First-principles data

Within DFT-LDA, CSi5N8 (I-4, #82) (uniaxially strained by -1.5% along [001]) is found to have an electron effective mass of 0.54 m_e. the mercury zinc sulfide HgZnS2 (P2, #3) (uniaxially strained by -1.2% along [001]) was studied in DFT (PBEsol), where its electron effective mass equals 0.13 m_e. the potassium fluoride KF (Fm-3m, #225) was studied in r2SCAN meta-GGA, where its electron effective mass equals 0.55 m_e. Within mBJ, ZrHfSiGeO8 (I-4m2, #119) (remark: doubtful) is found to have an electron effective mass of 2.77 m_e. the indium aluminum antimonide InAlSb2 (P-4m2, #115) was studied in DFT (PBE), where its electron effective mass equals 0.05 m_e. Within GLLB-SC, YAgSTe (Pmm2) is found to have an electron effective mass of 0.46 m_e. Ag2TaNbO6 (R3) was studied in r2SCAN meta-GGA, where its electron effective mass equals 0.76 m_e. AlGa3AsP2Sb (Amm2, #38) was studied in DFT-LDA, where its electron effective mass equals 0.15 m_e. Within vdW-DF-C09, the tin bromide SnBr2 (Pnma, #62) is found to have an electron effective mass of 0.98 m_e. the lead bismuth tantalum oxide Pb2BiTaO6 (Pmm2, #25) was studied in DFT (PBE), where its electron effective mass equals 0.56 m_e. Within DFT (PBE), GaAl4P4Sb (Cm, #8) ((001) plane strained biaxially by -3%) (remark: doubtful: the gap is so narrow that the bands may be inverted) is found to have an electron effective mass of 0.35 m_e. Li9P2N (R-3m) (-1.5% biaxial strain in the (10-10) plane) was studied in DFT (PBEsol) (remark: doubtful), where its electron effective mass equals 0.36 m_e. Within optB88-vdW, SnGe3O8 (P2, #3) (uniaxially strained by +2% along [001], zero transverse strain) is found to have an electron effective mass of 0.15 m_e. the lead tin iodide PbSnI6 (R3, #146) (uniaxially strained by -0.8% along [11-20]) was studied in PBEsol+D3, where its electron effective mass equals 0.96 m_e. Within DFT-LDA, RbCdGeAs2 (P-1) (-3.6% uniaxial strain along [100]) is found to have an electron effective mass of 0.33 m_e. Within DFT (PBEsol), a two-dimensional crystal of As (uniaxial ΔL/L0 = +3% along the in-plane direction orthogonal to a shortest lattice vector) is found to have an electron effective mass of 0.38 m_e. Within revTPSS, the lithium tantalum vanadium oxide Li2TaVO6 (R-3, #148) is found to have an electron effective mass of 0.63 m_e. Within WC, CsLiClBr (R3m) is found to have an electron effective mass of 0.40 m_e. Within DFT (PBE), the gallium aluminum oxide Ga3AlO6 (Cm, #8) (+1% biaxial strain in (100), no Poisson relaxation) is found to have an electron effective mass of 0.25 m_e. Within r2SCAN meta-GGA, the sodium lanthanum zirconium oxide NaLaZr2O6 (P4/mmm, #123) (external pressure of 16 GPa) (remark: doubtful) is found to have an electron effective mass of 0.59 m_e. PbSb2O6 (P-31m, #162) was studied in DFT (PBEsol), where its electron effective mass equals 0.40 m_e. the barium hafnium lead oxide Ba2HfPbO6 (P4/mmm, #123) was studied in DFT (PBEsol), where its electron effective mass equals 0.20 m_e. the cadmium zinc platinum fluoride CdZnPt2F12 (P-1, #2) ((001) plane strained biaxially by -3%) was studied in PBE+rVV10L (remark: doubtful), where its electron effective mass equals 2.44 m_e. the lead hafnium titanium oxide Pb2HfTiO6 (P4mm, #99) ((001) plane strained biaxially by +1%) was studied in DFT (PBE) (remark: doubtful), where its electron effective mass equals 1.06 m_e.